transition-state theory on r2SCAN+rVV10 gives the reaction Ru(C6H6)(chd·H)* + H2 → RuH(C6H6)(chd·H)* + H* (with that H on an atom that held the fragment) on amorphous HfO2 surface with an OH density of 6.7 nm⁻² and chemisorbed O-Ru(C6H6)(chd·H)* formed when Ru(C6H6)(chd) reacts at O-H* with H transferred to the chd ligand (lateral cell area 1.19 nm², under 10 Pa of gas) (remark: not checked against measurements; a barrierless path may exist; a lower path may exist; one patch of a glass that a learned potential made; with estimated vibrations) a log10 of the prefactor of the reaction from the adsorbed state in s⁻¹ (250 °C) of 11.1 and a log10 of the rate constant of the reaction from the adsorbed state in s⁻¹ (250 °C) of -6.5.
transition-state theory on HSE06-D3(BJ)//r2SCAN+rVV10 predicts that tricarbonyl(trimethylenemethane)ruthenium adsorbed on a full inhibitor layer of octylphosphonic acid (bound by OctPO3H2 + OH* → PC8H18O3* + H2O; 4.1 per nm²), less one molecule per cell, on amorphous SiO2 with 4.1×10¹⁴ OH/cm² (lateral cell area 1.45 nm², under 10 Pa of gas) (remark: not checked against measurements; one patch of a glass that a learned potential made; the reference layer relaxed to a lower form; the slab has a lower form; with estimated vibrations) has a log10 of the equilibrium fractional coverage by the intact molecule, ignoring reactions (250 °C) of -9.3.
rev-vdW-DF2//r2SCAN+rVV10 gives the reaction ZrCp(NMe2)3 → Zr(NMe2)3* + C5H5* (ZrCp(NMe2)3 = (cyclopentadienyl)tris(dimethylamido)zirconium) on bare TiN(100) surface (A = 1.16 nm² per cell) (remark: r2SCAN+rVV10 missed its lab check on barriers; crowded by its periodic images; from a constrained structure, not a true saddle) an activation barrier (from the adsorbed state) of 1.10 eV.
optB88-vdW//r2SCAN+rVV10 predicts that the reaction [C4H9S]* + MoOCl4 → Cl* + [C4H9S]MoOCl3* at a full inhibitor layer of butanethiol (bound by BuSH → C4H9S* + ½ H2; 6.1 per nm²) on W(110) (clean surface) (A = 1.48 nm² per cell) (remark: not checked against measurements) has a reaction energy (from the separated reactants to the adsorbed products) of -0.09 eV and a reaction energy (from the separated reactants to the separated products) of 2.17 eV.
rev-vdW-DF2//r2SCAN+rVV10 gives bis(cyclopentadienyl)nickel adsorbed on a full inhibitor layer of (dimethylamino)trimethylsilane (bound by SiMe3(NMe2) → SiC5H14N* + ½ H2; 1.9 per nm²) on Ru(0001) (clean surface) (A = 1.57 nm² per cell) (remark: not checked against measurements) a molecular adsorption energy (negative if bound) of -0.43 eV.
r2SCAN+rVV10 gives the reaction Ru(PhEt)(Et-chd) → Ru(PhEt)* + Et-chd* (Ru(PhEt)(Et-chd) = (1-ethyl-1,4-cyclohexadiene)(ethylbenzene)ruthenium) at a full inhibitor layer of pyridine (bound by pyridine → C5H4N* + ½ H2; 4.7 per nm²), less one molecule per cell, on Cu(111) (clean surface) (A = 1.48 nm² per cell) (remark: not checked against measurements; the inhibitors move aside, over an unknown barrier) a reaction energy (from the separated reactants to the adsorbed products) of 0.02 eV.